According to rev-vdW-DF2, the band of the Mo-O stretch of O bonded to Mo (the higher in wavenumber of 2 such; one mode per cell) at the reacting site after the step S-H* + MoO2Cl2 → S-MoO2Cl* + HCl on zinc-blende ZnS(110) with 1 ML of H2S (one per surface Zn), one-third dissociated into SH and H (cell covering 1.2 square nanometres) (remark: not checked against measurements; the product may have lower forms) has an infrared intensity per cell for polarization perpendicular to the surface of 62 km/mol.